* monoclinic ZrTi2SnSe8 (space group P2, no. 3): LDA (remark: doubtful: it includes the strain energy of another functional's geometry) mixing energy relative to ZrSn3Se8 and ZrTi3Se8 in the P2/m structure 31.53 meV per atom